First-principles data

Q: What does r²SCAN give for CeCuSi (space group P6_3/mmc)?
A: The highest mode slope is 6.7 cm-1/GPa, the highest mode Gruneisen parameter is 1.75, the least Gruneisen parameter of modes from 50 cm-1 is -0.4 and the bulk modulus is 79 GPa.